Computed values

Crystal & Symmetry & Theory & ΔEf [eV/atom] \\
\hline
Fe3Pd12Al & P4/mmm & r2SCAN & -0.27 \\
Ca2La3Sn3 & P6_3/mcm & r2SCAN & -0.84 \\
ScNi2SiH & Cmcm & r2SCAN & -0.72 \\
Ag3AuZn2 & C2/m & r2SCAN & -0.05 \\
FeSc(AsO4)2 & I-4m2 & r²SCAN+U & -2.00 \\
MgNiPt2 & Cmmm & r2SCAN & -0.50 \\
K2SrSnSe4 & I-42m & r²SCAN+rVV10 & -1.37 \\
BaBe2MnF8 & C2/m & r²SCAN+U & -3.56 \\
La3Cu4Zn4 & Immm & r2SCAN & -0.25 \\
ordered Pt2Sn0.5Si0.5 & R-3m & r2SCAN & -0.56 \\
orthorhombic MoF6 & - & r²SCAN+rVV10 & -2.71 \\
CaSc4Ir5 & P4/mmm & r2SCAN & -0.94 \\
Pd5Pt6Al & Cmmm & r2SCAN & -0.26 \\
Hf5MoRu4 & P4/mmm & r2SCAN & -0.69 \\
CsIn2PuBr6 & P1 & r²SCAN+rVV10 & -1.44 \\
Li4Ce3Se8 & R-3m & r²SCAN+rVV10 & -1.59 \\